{"compound": "the reaction Ir(cod)(Cp)* → Ir(cyclo[CCH2CH2CHCHCH2CH2CH])(Cp)* + H* on Ir(211) precovered with 7.7 O per nm²", "system": "1.82 nm² cell, cod: 1,5-cyclooctadiene", "method": "rev-vdW-DF2", "remark": "the barrier may be too high, as the path starts above the reactants' lowest state; the barrier may be too low, as DFT didn't follow the whole path; DFT didn't follow the whole path", "transition-state C–H bond length for the bond being broken [Å]": 1.51, "imaginary frequency of the transition state (magnitude, rigid slab) [1/cm]": 492, "Q_ads^TS (Bader, net) [e]": 0.68, "ΔZPE‡ (forward) [eV]": -0.10}
{"compound": "α-cristobalite SiO2(101) with 4.9 F per nm², further modified by adding HF (3.7 per nm²)", "system": "recoil ejection of SiF2(OH) from the surface, COM kick to SiF2(OH) along the outward normal, E_recoil = 13.49 eV, 1 Si-O bond to slab, group's Si at depth 1.03 Å from topmost atom, A_cell = 1.63 nm², T = 0 K, one run", "method": "r2SCAN molecular dynamics", "net spin moment inside the atomic spheres of the SiF2(OH) at 124.43 fs [μ_B]": 0.34}
{"compound": "clean Ti(0001)", "system": "O atom (in C3H7O; bonded to C, and to 3 Ti of the surface) of reacted iPrOH (split into C3H7O (on Ti) and H (on Ti)), adsorbed at a surface density of 0.84 × 10¹⁴ per cm²", "method": "r2SCAN ΔSCF on r2SCAN+rVV10 geometries", "remark": "its lab check passed, but had no case like this; other products may be lower", "BE(O 1s) relative to the Fermi edge with single-line experimental calibration [eV]": 532.22}
{"compound": "interstitial O near the interface of HfO2 on Si(001)", "system": "0.6 Å into the Si from interface 1, the upper (001) face of Si against HfO2, bonded to 2 Si at charge 0, bonded to 1 Hf + 1 Si at charge -2, Fermi level at the VBM of Si, against O2 molecules", "method": "HISS", "remark": "one site in one model; not converged with the cell's size; not checked against measurements", "E_form(q = 0) [eV]": -4.64}
{"compound": "near-interface V_Ga, fully strained (pseudomorphic) Al0.5Ga0.5N on GaN(0001)", "system": "interface 1 between Ga-polar GaN (0001) and Al0.5Ga0.5N, 3.6 Å into the GaN, site with 4 N bonds, εF at VBM of GaN, α-Ga reference", "method": "DFT-r2SCAN", "remark": "one site in one model; not checked against measurements", "E_form(q = 0) [eV]": 7.44, "E_form(q = -1) [eV]": 8.37, "E_form(q = -2) [eV]": 9.70, "E_form(q = -3) [eV]": 11.44}
{"compound": "the reaction CoCp(CO)2(g) + 4 SiH3Cl(g) → CoSi2(s) + CpH(g) + 2 SiCl2(g) + 2 CO(g) + 11/2 H2(g)", "method": "ωB97M(2) with measured sublimation enthalpies and rev-vdW-DF2's formation energy of the solid", "remark": "the same calculation in ωB97M-V missed its lab check", "change in enthalpy on reaction, ΔH, at 298 K [eV]": 4.10}
{"compound": "amorphous In-Ga-O with In:Ga = 1:5", "system": "O atom (bonded to 1 In and 2 Ga; 3.82 Å from the defect) at interstitial H (charge -1; as H on metal; nearest metals Ga at 1.6 Å, In at 2.3 Å, Ga at 3.0 Å, In at 3.1 Å and Ga at 3.2 Å)", "method": "DFT-r2SCAN", "remark": "not checked against measurements; a learned potential made the glass; usually not the lowest form at this charge; without the cell's charged background, about 0.2 eV higher per unit of positive charge; with the core hole its sign may differ", "O 1s BE shift (initial state only) vs. mean O BE of the defect-free film [eV]": -0.63, "initial-state chemical shift of the O 1s XPS binding energy from the same atom's defect-free value [eV]": 0.03}
{"compound": "hexagonal boron nitride", "system": "substitutional C impurity at the B site (CB), spin magnetic moments of 1 and 0 μB in charge states 0 and -1, respectively", "method": "HISS", "configuration-coordinate difference ΔQ between the q = 0 and q = -1 equilibrium geometries [amu^½ Å]": 1.63, "largest atomic displacement between the 0 and -1 charge states [Å]": 0.33}
{"compound": "Zn(C2H5)2 + H2O2 → Zn(C2H5)(OOH) + C2H6 TS (protolysis, gas phase)", "system": "on the singlet potential energy surface", "method": "ωB97X-D3(BJ)", "absolute value of the imaginary frequency [1/cm]": 1201, "Hirshfeld charge of the first reactant fragment [e]": 0.17}
{"compound": "Rh(EtCp)(CO)2 adsorbed on Rh(111) precovered with 7.6 O per nm²", "system": "1.57 nm² cell", "method": "rev-vdW-DF2", "remark": "this method missed its lab check on clean surfaces; the layer rearranges into a higher form than its reference, and a lower one may exist; the layer has a lower arrangement that the search missed; the search may have missed a lower arrangement of the layer", "E_ads (negative if bound) [eV]": -2.47}
{"compound": "oxygen vacancy with an added sulfur atom near the interface of orthorhombic Hf0.5Zr0.5O2(100) deposited on amorphous SiO2", "system": "0.7 Å from interface 1, on the orthorhombic Hf0.5Zr0.5O2 side", "method": "DFT-HSE06", "remark": "one site in one model; the defect moves or rebonds away from this site; includes a wider rearrangement of the stack; this method missed its lab check", "thermodynamic transition level (+6/+2) with respect to the valence band maximum of orthorhombic Hf0.5Zr0.5O2 [eV]": 2.02}
{"compound": "third activated complex of the reaction in which H3PO4 splits the gallium–antimony bond of GaCl2(H2O)-SbH2 (a cluster mimicking GaSb) in aqueous solution", "system": "3 further explicit waters, etchant at 1 mol/L, a path on which the metal first binds the new group; at this point: Ga-O forms and Ga-Sb breaks", "method": "ωB97M-V/SMD//B3LYP-D4", "Ga-Sb WBO (bond to leaving group)": 0.72, "intrinsic atomic orbital (IAO) charge on the Ga center [e]": 0.78, "intrinsic atomic orbital (IAO) charge of the departing antimony [e]": 0.70, "Wiberg bond order of the Ga–O bond being formed": 0.09}
{"compound": "rutile stannic oxide", "space_group": "P42/mnm", "system": "substitutional Fe impurity at the Sn site (FeSn), defect conc. 1E20/cm3, q = -1, 5 unpaired e⁻, directional avg., excl. free-carrier scattering", "method": "HSE06 (partly with r2SCAN force constants) + T-matrix and Boltzmann transport", "remark": "the same calculation in r2SCAN missed its lab check on dopants that give free carriers; leaves out scattering by the defect's spin or reorientation", "κL (300 K, defect mass perturbation only) [W/(m·K)]": 43.4}
{"compound": "single W adatom on the Cu(111) surface whose outermost layer is one-quarter Pt", "method": "transition-state theory on r2SCAN+rVV10", "remark": "not checked against measurements; the adatom is metastable, as it's lower once it enters or rearranges the surface; the added element's arrangement is assumed", "per-path rate constant for hopping in the lowest-barrier direction at 25 °C [s⁻¹]": 6.8e+08, "per-path rate constant for hopping in the lowest-barrier direction at 100 °C [s⁻¹]": 3.2e+09, "per-path rate constant for hopping in the lowest-barrier direction at 250 °C [s⁻¹]": 1.8e+10, "per-path rate constant for hopping in the lowest-barrier direction at 400 °C [s⁻¹]": 4.9e+10}
{"compound": "amorphous Ga-Zn-O with Ga:Zn = 5:1", "system": "Ga atom (with a share of the trapped electrons; neighbours O at 1.87, 1.89 and 1.94 Å; nearest metal Ga at 2.40 Å; 1.61 Å from the defect) at an O vacancy (charge 0; the missing O was bonded to 2 Ga and 1 Zn; nearest metals Ga at 1.6 Å, Ga at 1.7 Å, Zn at 2.6 Å, Ga at 3.0 Å and Ga at 3.3 Å)", "method": "r2SCAN ΔSCF", "remark": "not checked against measurements; a learned potential made the glass", "Ga 2p core-level binding energy shift relative to the Ga average in the defect-free film [eV]": -0.28}
{"compound": "amorphous multicomponent oxide with In, Ga and Zn cations in a mole ratio of 1:3:2", "system": "O atom (bonded to 3 Ga; 3.94 Å from the defect) at interstitial H (charge +1; as a hydroxyl; nearest metals Zn at 2.3 Å, Ga at 2.3 Å, Zn at 2.8 Å, Ga at 2.9 Å and Ga at 3.0 Å)", "method": "LAK on r2SCAN geometries", "remark": "such values missed their lab check; a learned potential made the glass; includes a lasting rearrangement of the glass", "oxygen-17 quadrupolar coupling C_Q [MHz]": 6.07}
{"compound": "zirconium mononitride (ZrN)", "space_group": "Fm-3m", "system": "freestanding 2.98-nm-thick (100)-oriented thin film, at 300 K, for charge transport in the [001] direction in a slab of 13 atomic planes", "method": "PBEsol + non-self-consistent spin-orbit coupling on rescaled r2SCAN geometries", "remark": "not checked against measurements", "G_ball/W (ΔEF = -0.2 eV) [G₀/nm]": 35.1, "G_ball/W (ΔEF = -0.1 eV) [G₀/nm]": 36.0, "G_ball/W (ΔEF = +0.1 eV) [G₀/nm]": 37.0, "G_ball/W (ΔEF = +0.2 eV) [G₀/nm]": 38.0}
{"compound": "cleavage of the Ge–O bond by HF in water for the Ge(OH)F2-OSiH3 cluster model of oxidized SiGe", "system": "3 extra explicit H2O, [etchant] = 1 M, associative pathway", "method": "r2SCAN-D4/SMD//B3LYP-D4", "remark": "this method missed its lab check", "G_rel of the 4th TS (Ge–O bond-breaking step, 25 °C, separated reactants as reference) [kJ mol⁻¹]": 3.0, "ΔG of the product complex vs. separated reactants (25 °C) [kJ mol⁻¹]": -17.4}
{"compound": "reactant complex of the gas-phase reaction Hf(MeCp)2(CH3)2 + HOSiH2OSiH2OH → Hf(OSiH2OSiH2OH)(MeCp)2(CH3) + CH4", "system": "singlet; path: direct proton transfer from the second OH; second reactant: a molecular model of a pair of neighbouring silanols; surface modeled: silica", "method": "PBE0-D3(BJ)//ωB97X-D3(BJ)", "remark": "not checked against measurements", "enthalpy relative to the separated reactants at 298 K [kJ mol⁻¹]": -33.9}
{"compound": "Re_6 on clean MgO(100)", "system": "lowest-energy isomer identified, without surface reaction", "method": "HSE06+D3(BJ)//r2SCAN+rVV10", "remark": "the same calculation in r2SCAN+rVV10 missed its lab check", "island binding energy per atom with respect to well-separated adatoms (> 0 if bound) [eV]": 3.27, "energy released per atom on forming the adsorbed cluster from free gas-phase atoms (positive if exothermic) [eV]": 4.32, "binding energy relative to separate adsorbed clusters of 4 and 2 atoms (positive if bound) [eV]": 6.39}
{"compound": "gaseous TiCl3(O2CH)", "system": "name: trichloro(formato)titanium", "method": "binary-encounter-Bethe (BEB) theory on G0W0 levels//ωB97X-D3(BJ)", "remark": "not checked against measurements", "total electron impact ionisation cross-section at 12 eV [Å²]": 0.0759, "total electron impact ionisation cross-section at 15 eV [Å²]": 2.02, "total electron impact ionisation cross-section at 20 eV [Å²]": 6.05, "total electron impact ionisation cross-section at 30 eV [Å²]": 11.8, "total electron impact ionisation cross-section at 50 eV [Å²]": 16.7, "total electron impact ionisation cross-section at 70 eV [Å²]": 17.9}
{"compound": "amorphous multicomponent oxide with In, Ga and Zn cations in a mole ratio of 3:1:1", "system": "O atom (bonded to 2 In and 1 Ga at 1.83 to 2.08 Å), sample 5, generated by quenching, no defect introduced", "method": "HSE06 on r2SCAN geometries", "remark": "such values missed their lab check; a learned potential made the glass", "oxygen-17 quadrupolar coupling C_Q [MHz]": 5.64}
{"compound": "antipolar orthorhombic (Pbca) Hf0.5Zr0.5O2", "system": "clamped to the polar phase's (011) plane at -2% biaxial strain, in its own lowest orientation, one quasi-random Hf16Zr16O64 cell", "method": "r2SCAN+rVV10", "remark": "not checked against measurements", "film energy relative to the polar orthorhombic phase (Pca2_1) film [meV per formula unit]": -20.5}
{"compound": "H_i (within the layer) in free-standing single-layer GaS", "method": "rev-vdW-DF2", "thermodynamically stable charge state with the Fermi level at mid-gap [e]": 1}
{"compound": "Mo(CH2CHCH2)4 on O-precovered Mo(110) (11.4 O/nm²)", "system": "surface cell area 1.75 nm²", "method": "rev-vdW-DF2", "remark": "this method missed its lab check on clean surfaces; the layer has a lower arrangement that the search missed", "E_ads (negative if bound) [eV]": -1.05}
{"compound": "hexagonal gallium(III) nitride", "system": "N interstitial paired with a substitutional B impurity at the Ga site (N(i)–B(Ga)), charge state -1, Cs symmetry", "method": "RPBE at r2SCAN's lattice", "d_min(N–B) at the defect [Å]": 1.452}
{"compound": "suspended 6-cation-layer-thick TiO2 membrane cut parallel to the (101) plane of anatase (I41/amd)", "system": "2×1 lateral cell (39 Å²), no adsorbates, 1 substitutional Mg at Ti sites and 1 V_O, dopants in the subsurface cation layer", "method": "LDA on r2SCAN+rVV10 geometries", "remark": "not checked against measurements", "solution energy (taking up rock-salt MgO and giving off rutile TiO2) [eV per Mg]": 1.562, "doping-induced change in the vacuum level difference (dopant-side surface minus opposite surface) [eV]": -0.33}
{"compound": "amorphous In-Ga-O with In:Ga = 1:2", "system": "O atom (neighbours Ga at 1.82 Å (which has 5 O), Ga at 1.89 Å (5 O), Ga at 2.04 Å (5 O)), quenched, defect-free, sample ID 3, 1 eV broadening applied, energy calibrant: measured ZnO peak", "method": "LAK with a full core hole on r2SCAN geometries", "remark": "such values missed their lab check; a learned potential made the glass", "onset energy of the oxygen K-edge NEXAFS spectrum at the 0.25 Mb level [eV]": 532.74, "O K-edge XAS centroid (528–548 eV) [eV]": 538.95, "X-ray energy at which the O K-edge absorption has its only peak [eV]": 534.8}
{"compound": "amorphous In-Ga-O with In:Ga = 2:1", "system": "O atom (bonded to 1 In and 2 Ga; 2.93 Å from the defect) at an O vacancy with one H 4.4 Å away (charge +1; as H on metal; the missing O was bonded to 1 In and 2 Ga; the metals nearest to the vacant site are Ga at 2.1 Å, Ga at 2.5 Å, In at 2.7 Å, In at 3.1 Å and Ga at 3.2 Å)", "method": "LAK on r2SCAN geometries", "remark": "such values missed their lab check; a learned potential made the glass", "oxygen-17 quadrupolar coupling C_Q [MHz]": 6.51}
{"compound": "product-side complex on the gas-phase ligand-exchange pathway from Mo(CH2CHCH2)4 + BH3 to MoH(CH2CHCH2)3 + BH2CH2CHCH2", "system": "S = 0", "method": "r2SCAN-D4//ωB97X-D3(BJ)", "remark": "not checked against measurements", "enthalpy relative to the separated reactants at 298 K [kJ mol⁻¹]": -126.3}
{"compound": "wurtzite aluminium nitride", "space_group": "P63mc", "system": "substitutional Sb impurity at the N site (SbN), charge +3, spin 3/2, about C3v symmetry, nucleus: N with 4 Al at 1.83 to 1.92 Å, 3.17 Å from the atom with the most spin, mean of 6 alike", "method": "PBEsol on HSE06 geometries", "remark": "the ground state is unsure; the sign means little, as η is near 1", "¹⁴N quadrupole coupling constant e²qQ/h [MHz]": -0.30}
{"compound": "nitrogen on the oxygen site near the interface of a-Al2O3 on a-InGaZn4O7", "system": "d = 2.2 Å from interface 1 into a-InGaZn4O7, local coordination 4 × Zn", "method": "TASK", "remark": "one site in one model; a metastable level in HSE06; the glass itself may hold the carrier; includes a wider rearrangement of the stack; not converged with the cell's size; the same calculation in HSE06 missed its lab check", "ε(+3/+2) − E_VBM, a-InGaZn4O7 [eV]": 0.87, "ε(+2/+1) − E_VBM, a-InGaZn4O7 [eV]": 0.22}